BiZrHf2 (P4/mmm)
functional: DFT-r2SCAN
colour CIELAB (L*): 77
colour CIELAB (a*): -3
colour CIELAB (b*): -1
colour CIELAB (C*): 3

NiEr2BaO5 (Immm)
functional: r²SCAN+U
electron density of states mass: 0.75 m_e
effective density of conduction states at 300 K: 1.6e+19 per cm³
distance to the next conduction band of its spin: 0.76 eV
hole mass: 1.6 m_e
hole density of states mass: 2.7 m_e
effective density of valence states at 300 K: 1.1e+20 per cm³